Simulation summary

## RhMnNi2Se8 in C2/m, No. 12
r2SCAN+rVV10 results
remark: not the ground state
density of states within about 0.4 eV of the Fermi level: 0.358 states/eV per atom
spin polarisation near the Fermi level: 7.93 %
shear modulus (Hill average): 23.96 GPa
Young's modulus (Hill average): 62.64 GPa
largest spin moment on one atom: 3.318 μB
energy of mixing from RhNi3Se8 and RhMn3Se8 in the P-3m1 structure: 15.69 meV/atom

## Zr2TaNbTe8 in P-3m1, No. 164
r2SCAN results
density of states within about 0.4 eV of the Fermi level: 0.463 states/eV per atom